DFT (r2SCAN) predicts that Ge1 Ir2 Nb2 Si1 in Pm, No. 6 has an electrons per atom (filled shells, Nb 4d) of 4.1, a band centre from the valence band top (filled shells, Nb 4d) of -2.37 eV, an electrons per atom (filled shells, Ir 5d) of 7.9, a band centre from the valence band top (filled shells, Ir 5d) of -3.29 eV, an electrons per atom (filled shells, Ge 4s) of 1.4 and a band centre from the valence band top (filled shells, Ge 4s) of -8.88 eV.